First-principles data

With SevenNet-l3i5 (machine-learned potential), we obtain for murchisite (Cr5S6) (P-31c) (remark: not the ground state) a formation energy of -0.64 eV per atom.
With DFT-HSE06, we obtain for Ba2AsH (#129) a computed band gap of 1.31 eV.
Calculations on Ba4O3 (R-3m) (at 4 GPa) with DFT-PBEsol yield a volume of 23.5 Å³ per atom.
With DFT (LDA), we obtain for MgIrRuFeC (Pmmm) (remark: not the ground state) a net magnetic moment of 0.22 μB per atom.
With DFT-r2SCAN, we obtain for HgAu2SiSSe3 (#8) a hole mass (harmonic mean over directions) of 0.456 m_e and a median energy of the optical transitions of 4.420 eV.
Calculations on Co7In (Fm-3m) with MACE-MPA-0 (machine-learned potential) yield a formation energy of 0.19 eV per atom.
With PET-OMat-S (machine-learned potential), we obtain for As3Al2N3P2 (#8) a formation energy of -0.06 eV per atom.
With MS2, we obtain for Sn2RbCsO3 (#166) (shear strain of +3.6% between the [1-100] and [0001] directions) a hole mass (harmonic mean over directions) of 0.254 m_e.
With DFT-PBEsol, we obtain for MnCu2GeS4 (#121) a volume of 18.5 Å³ per atom.
With DFT-PBEsol, we obtain for Fe10Si (#12) (non-spin-polarized) (remark: doubtful: the cells may differ in a second way, such as a distortion that only some of them made, so their differences needn't come from the stated change) a volume of 10.2 Å³ per atom.
Calculations on UO2Br (Cmcm) (+1.6% uniaxial strain along [100]) with HSE06+D3(BJ) yield a net magnetic moment of 0.25 μB per atom.
With HSEsol, we obtain for Al3Au8CoTi4 (#123) (at 8 GPa) a density of states within about 0.4 eV of the Fermi level of 0.362 states/eV per atom, a spin polarisation near the Fermi level of 15.21 % and a largest spin moment on one atom of 1.969 μB.